According to a fit to the RPA's screening (on r2SCAN's bands), orthorhombic NaB3C [Pnma] has an inverse range of the dielectric screening of 1.38 Å⁻¹. According to a fit to the RPA's screening (on r2SCAN's bands), monoclinic TlSbO2 [C2/c] has an inverse range of the dielectric screening of 1.23 Å⁻¹. According to a fit to the RPA's screening (on r2SCAN's bands), tetragonal Hg3ZnAu8O16 [P-4] has an inverse range of the dielectric screening of 1.42 Å⁻¹. At the a fit to the RPA's screening (on r2SCAN's bands) level, monoclinic LiCaCuSiS4 [Pc] shows an inverse range of the dielectric screening of 1.25 Å⁻¹. According to a fit to the RPA's screening (on r2SCAN's bands), tetragonal KSrP [P4/nmm] has an inverse range of the dielectric screening of 1.09 Å⁻¹. According to a fit to the RPA's screening (on r2SCAN's bands), orthorhombic K6Ni3Sb2P4 [Cmcm] has an inverse range of the dielectric screening of 1.12 Å⁻¹. According to a fit to the RPA's screening (on r2SCAN's bands), rhombohedral calcium titanate [R3c] has an inverse range of the dielectric screening of 1.45 Å⁻¹. According to a fit to the RPA's screening (on r2SCAN's bands), trigonal CdI [P-3m1] has an inverse range of the dielectric screening of 1.14 Å⁻¹. At the a fit to the RPA's screening (on r2SCAN's bands) level, monoclinic Sr2PaP3 [C2/c] shows an inverse range of the dielectric screening of 1.25 Å⁻¹. At the a fit to the RPA's screening (on r2SCAN's bands) level, rhombohedral In2Al3BiSb4 [R3m] shows an inverse range of the dielectric screening of 1.12 Å⁻¹. At the a fit to the RPA's screening (on r2SCAN's bands) level, tetragonal ordered Cd0.5Zn0.5Te [I-42d] shows an inverse range of the dielectric screening of 1.15 Å⁻¹. At the a fit to the RPA's screening (on r2SCAN's bands) level, tetragonal Ca4Sb2S [I-42d] shows an inverse range of the dielectric screening of 1.19 Å⁻¹. According to a fit to the RPA's screening (on r2SCAN's bands), KBaHfTaO6 [F-43m] has an inverse range of the dielectric screening of 1.42 Å⁻¹. At the a fit to the RPA's screening (on r2SCAN's bands) level, monoclinic Ca7(CN2)3F8 [C2/m] shows an inverse range of the dielectric screening of 1.39 Å⁻¹. According to a fit to the RPA's screening (on r2SCAN's bands), zircon-type tantalum borate has an inverse range of the dielectric screening of 1.51 Å⁻¹. According to a fit to the RPA's screening (on r2SCAN's bands), monoclinic NaCdBS3 [Cc] has an inverse range of the dielectric screening of 1.24 Å⁻¹.